When GaAlNP (space group P3m1, trigonal) (ε_[0001] = +1.5%, uniaxial) is calculated with GGA-PBEsol, the volume per atom is 15.6 Å^3/atom.
When Cs$_2$LiMoF$_6$ (space group Fm-3m, cubic) is calculated with GGA-PBEsol, the volume per atom is 15.8 Å^3/atom.
We ran HSE on AgSnSb (space group F-43m, cubic) (ε_[001] = +2.25%, uniaxial) and found that its volume per atom is 26.4 Å^3/atom.
When InGa$_3$S$_4$Te$_2$ (space group P1, triclinic) is calculated with r²SCAN, the volume per atom is 27.2 Å^3/atom.
When Sc$_2$SiGeSe$_6$ (space group R3, rhombohedral) (under biaxial strain of -3% in the (0001) plane) is calculated with DFT-LDA, the volume per atom is 22.1 Å^3/atom.
When MgZnO$_2$ (space group P-4m2, tetragonal) (at 20 gigapascals) is calculated with rigid-ion Morse (force field), the volume per atom is 9.5 Å^3/atom.
We ran HSE on Li2ScTlS2Se2 (space group P1) and found that its volume per atom is 25.0 Å^3/atom.
When Mg2PtRhCu4 (space group I4/mmm) is calculated with DFT-LDA, the volume per atom is 12.8 Å^3/atom.
We ran HSE on Ca2BiIO6 (space group R3) and found that its volume per atom is 15.9 Å^3/atom.
We ran r²SCAN on KVBr6 (space group C2/m) and found that its volume per atom is 33.6 Å^3/atom.
We ran GGA-PBEsol on CaSe2 (space group C2/c) and found that its volume per atom is 24.8 Å^3/atom.
We ran GGA-PBEsol on TiCu$_2$Ga (space group Fm-3m, cubic) and found that its volume per atom is 13.1 Å^3/atom.
When Ti$_3$CoIr$_2$Al$_6$ (space group Cmmm, orthorhombic) (at 15 gigapascals) is calculated with GGA-PBEsol, the volume per atom is 13.2 Å^3/atom.
We ran r²SCAN on CaPb$_2$SnTe$_4$ (space group P4/mmm, tetragonal) and found that its volume per atom is 33.9 Å^3/atom.
We ran r2SCAN+D3(BJ)-ATM on Hf$_2$NbSe$_2$Te$_4$ (space group P3m1, trigonal) (ε_[11-20] = +1.5%, uniaxial) and found that its volume per atom is 28.0 Å^3/atom.
When C7Si (space group R3m) is calculated with PET-OMat-S (machine-learned potential), the volume per atom is 6.8 Å^3/atom.